Computed values

[PBE] tetragonal hafnium germanate (HfGeO₄) (P4̄m2, #115), under 3 GPa pressure (remark: without LO-TO splitting): ω_max(Γ) = 722 1/cm
[PET-OMat-S (machine-learned potential)] hexagonal BaLa₃Sb₃S (P6̄m2, #187) (remark: without LO-TO splitting): ω_max(Γ) = 251 1/cm
[GFN1-xTB (tight binding)] rhombohedral Si₂GeSn (R3m, #160), uniaxially strained by +2.4% along [11̄00], zero transverse strain (remark: without LO-TO splitting): ω_max(Γ) = 370 1/cm
[Stillinger-Weber (force field)] tungsten disulfide (WS₂), two-dimensional crystal, uniaxial strain of +1.5% parallel to the shortest primitive vector (remark: without LO-TO splitting): ω_max(Γ) = 486 1/cm
[PET-MAD-S 1.6 (machine-learned potential)] Ge2BiSb3Se8 (C222) (remark: without LO-TO splitting): ω_max(Γ) = 177 1/cm
[PBE] D022 titanium trialuminide (remark: without LO-TO splitting): ω_max(Γ) = 342 1/cm
[r2SCAN] cubic ReO3 (Pm-3m), +2% uniaxial strain along [001] (remark: without LO-TO splitting): ω_max(Γ) = 684 1/cm
[PBEsol] rock-salt tin antimonide, +2.4% (001) biaxial strain (remark: without LO-TO splitting): ω_max(Γ) = 108 1/cm
[PBE] cubic potassium niobate (KNbO₃) (Pm3̄m, #221), ε_biax = +3% in the (001) plane, all other strains zero (remark: without LO-TO splitting): ω_max(Γ) = 445 1/cm; vs observed: unstrained KNbO3 (cubic, Pm-3m): highest zone-centre phonon 826 cm⁻¹ (710 K, LO3 mode, IR reflectance)
[GFN1-xTB (tight binding)] Ga4Al3P7 (R3m) (remark: without LO-TO splitting): ω_max(Γ) = 404 1/cm
[PET-MAD-S 1.6 (machine-learned potential)] trigonal lithium indium telluride (LiInTe₂) (P3m1, #156), ε_biax = +2.25% in the (0001) plane, all other strains zero (remark: without LO-TO splitting): ω_max(Γ) = 346 1/cm
[PET-OMAD-S (machine-learned potential)] TaS2, sheet (remark: without LO-TO splitting): ω_max(Γ) = 375 1/cm